First-principles data

tantalum niobium nitride TaNb7N8 in Fmm2, no. 42, -3% strain applied along the [001] axis | PBEsol | strain energy Es 16.38 meV/atom | σ (uniaxial, tension positive) -16.45 GPa
V4Zn5 in I4/mmm, +1.6% biaxial strain in the (001) plane, other dimensions held | MACE-MPA-0 (machine-learned potential) | strain energy Es 5.522 meV/atom | direction-averaged in-plane stress σip (positive for tension) 3.810 GPa